Calculated properties

bare W(110), reaction MoCl5 → MoCl4* + Cl* at a full inhibitor layer of butylphosphonic acid (bound by BuPO3H2 → PC4H10O3* + ½ H2; 5.4 per nm²), 1.48 nm² cell / rev-vdW-DF2//r2SCAN+rVV10 (remark: not checked against measurements; an unconfirmed saddle; the adsorbed precursor is ionized, so this holds only at about one per cell) / transition-state energy relative to the adsorbed state 1.25 eV
pyrite-type PdSb2, crystal structure from r2SCAN / PBEsol + Boltzmann transport with a constant relaxation time (remark: the same calculation in r2SCAN missed its lab check on Hall coefficients for a constant mean free path) / ordinary Hall coefficient R0 in the weak-field limit at 295 K (negative for electron-like carriers) 0.266 ×10⁻¹⁰ m³/C
2H-WS2 [P63/mmc], Sn on W's site / DD-RSH-CAM (remark: a lower state may be missing) / E(-1/0) - E_VBM 0.41 eV / E_CBM - E(-1/0) 1.21 eV
Si-terminated HfSi(210) (lattice constants b < c < a) with adsorbed SiH3I / RPBE//rev-vdW-DF2 (remark: the same calculation in rev-vdW-DF2 missed its lab check; some starts fell apart, so it may be short-lived) / E_ads (negative if bound) -0.97 eV / formation energy referenced to gas-phase SiH4, HI and H2 -1.58 eV
dissociation of gaseous ScCl3(OH2) into ScCl3 and H2O / PBE0-D3(BJ)//ωB97X-D3(BJ) (remark: not checked against measurements) / bond cleavage energy at 0 K 1.20 eV
transition state in the aqueous cleavage of the Al-O bond of Al(OH)F(H2O)-OAl(OH)2(H2O) (a cluster model of Al2O3) by OH⁻, 3 further explicit waters, etchant at 1 mol/L, hydrolysis; at this point: Al-O breaks / B3LYP-D4/C-PCM / interatomic distance r(Al-O) for the bond to the departing group 2.667 Å / modulus of the imaginary frequency ωi 101 cm^-1
Pca2₁ Hf0.5Zr0.5O2:N (3.12% anion-site substitution, 1.56% of O sites vacant for charge compensation), (001) film, +2% biaxial strain, one Hf16Zr16O61N2 SQS / PBEsol (remark: not checked against measurements) / mean static relative permittivity at constant strain 26.4 / out-of-plane static dielectric constant at fixed strain 26.8 / mean optical dielectric constant 5.41 / εa at fixed strain (static, long axis) 23.0 / ε22(0), electronic plus ionic, at fixed strain 29.6 / κ along the polar axis c (static, fixed strain) 26.8
bare RuAl(110), Cl atom (bonded to Si, and to Ru of the surface; one of 2 alike) of intact adsorbed SiMe2Cl2, coverage 1.00 per nm² / PBEsol ΔSCF on r2SCAN+rVV10 geometries (remark: not checked against measurements; at best metastable, as a reacted form is lower) / core-level Cl 2p3/2 binding-energy shift (relative to Cl bonded to Si in gaseous SiMe2Cl2, after adding the adsorbate-free surface's work function) -0.64 eV
thermal ALD of rhodium films on Rh(111) from Rh(CH2CHCH2)(CO)2, with (CH3)3CNH2 as the second reactant, doses: 10 Pa for 2 s then 100 Pa for 10 s, with 5 s purges / a mean-field microkinetic model on r2SCAN+rVV10//rev-vdW-DF2 (worse than guessing on published processes) (remark: this model missed its lab check; the model has no sink for the precursor's carbon, so any that stays limits growth; the slab's lower magnetic state isn't used; unlimited, CVD-like growth from an endless supply of gas, with solid C favoured) / net Rh atom uptake per ALD cycle at 300 °C 5.8 atoms/nm² / net Rh atom uptake per ALD cycle at 400 °C 120 atoms/nm²
the gas-phase dissociation HfCpBr2⁻ → HfCpBr + Br⁻ / ωB97M-V//ωB97X-D3(BJ) (remark: not checked against measurements; a ground state's spin is unsure; spin-contaminated) / dissociation energy at 0 K 2.03 eV
Al2O3 on cation-terminated In0.5Ga0.5As(001), Al atom (bonded to 4 O at 1.71 to 1.77 Å; 6.1 Å into the amorphous Al2O3 from the interface) in a stack / PBEsol ΔSCF on HSE06 geometries (remark: atoms' shifts narrowly missed their lab check; one small model of the interface; the alloy is an ordered stand-in; the frozen core made Al's shifts 12% off in test molecules) / Al 2p BE shift (reference: mean peak position inside the amorphous Al2O3 film) -0.48 eV / ΔEB(Al 2p, initial state) relative to the amorphous Al2O3 interior mean -0.54 eV / total minus initial-state Al 2p core-level shift (both relative to the mean line inside the amorphous Al2O3) 0.06 eV
β-Si3N4, interstitial palladium, minimum-energy geometry along the jump path / PBEsol (remark: not checked against measurements) / relaxation volume ΔV_rel of the 0 charge state 2.6 Å3